Q: What does DFT-r2SCAN give for a sheet of In4Te2SeS (remark: doubtful: it includes the strain energy of another functional's geometry)?
A: The energy of mixing from In2TeSe and In2TeS as such sheets is -0.458 meV/atom.